Computed values

a-In-Zn-O (In:Zn = 1:1) containing an O_i defect, at a site where it rests at charge 0 as a peroxide ion, with O bonded to Zn at 1.98 Å, Zn at 2.10 Å, In at 2.62 Å, and O bonded to Zn at 2.03 Å, In at 2.11 Å
functional: DFT-HSE06
remark: a learned potential made the glass; not checked against measurements, and a related check on crystals missed; a single hole may be bound too weakly; one site in one model
(−1/0) CTL below the CBM: -0.07 eV
(−2/−1) CTL below the CBM: 1.04 eV
acceptor ionization energy (−1/0): 1.94 eV
(−2/−1) CTL above the VBM: 0.83 eV

N_O in low-density a-InGaZnO4 (5.53 g/cm³), parent site O, CN = 3: Ga (1.85 Å), Zn (1.87 Å), Zn (1.97 Å)
functional: HISS
remark: a learned potential made the glass; not checked against measurements, and a related check on crystals missed; a single hole may be bound too weakly; one site in one model
donor ionization energy (0/+1): 1.45 eV
(−1/0) CTL below the CBM: 0.15 eV
(0/+1) CTL above the VBM: 2.11 eV
acceptor ionization energy (−1/0): 3.41 eV

molecular O2 at an interstitial site in a-In2O3, adjacent to a void, where the charge 0 state is a triplet O2 molecule with one O bound to In (2.54 Å) and one bound to no metal
functional: DD-PBE0
remark: a learned potential made the glass; not checked against measurements, and a related check on crystals missed; one site in one model
(−2/0) CTL below the CBM: 0.41 eV
(−1/0) CTL below the CBM: 0.66 eV
(−2/−1) CTL below the CBM: 0.15 eV

free-standing hexagonal BN monolayer with one N atom replaced by Sb
functional: rev-vdW-DF2
remark: the conduction band edge is a weakly bound state; such values missed their lab check
donor ionization energy (0/+1): 4.89 eV
(−1/0) CTL below the CBM: -0.14 eV

a-In-Ga-O (In:Ga = 1:1) containing an O_i defect, at a site where it rests at charge 0 as a peroxide ion, with O bonded to Ga at 1.96 Å, Ga at 2.01 Å, and O bonded to Ga at 1.89 Å
functional: HSE06 (relaxed in HSE06)
remark: a learned potential made the glass; not checked against measurements, and a related check on crystals missed; one site in one model
(−1/0) CTL below the CBM: 0.67 eV
(−2/−1) CTL below the CBM: 1.26 eV
(−2/0) CTL above the VBM: 1.69 eV
acceptor ionization energy (−1/0): 1.98 eV
(−2/−1) CTL above the VBM: 1.39 eV

nitrogen substituting for oxygen in amorphous indium zinc oxide with In:Zn = 1:5, on a fourfold-coordinated O site with Zn neighbors at 1.94, 1.96, 1.96 and 2.03 Å in the defect-free host
functional: DFT-r2SCAN
remark: a learned potential made the glass; not checked against measurements, and a related check on crystals missed; the RPA puts such levels lower in energy; one site in one model
(−1/+1) CTL below the CBM: 0.59 eV

F_O defect in a-In-Ga-Zn-O with a cation ratio of In:Ga:Zn = 1:3:2, site: O, original bonds: O–Ga 1.86 Å, O–Ga 1.89 Å, O–In 2.19 Å
functional: HSE06 (relaxed in HSE06)
remark: a learned potential made the glass; not checked against measurements; one site in one model; includes a lasting rearrangement of the glass
(−1/+1) CTL below the CBM: -0.22 eV

Cl_O defect in a-In-Ga-Zn-O with a cation ratio of In:Ga:Zn = 2:2:1, O site originally coordinated by Ga (1.93 Å), two In (2.09 and 2.15 Å) and Zn (2.15 Å)
functional: HISS
remark: a learned potential made the glass; not checked against measurements; one site in one model; includes a lasting rearrangement of the glass
(−1/+1) CTL below the CBM: -0.10 eV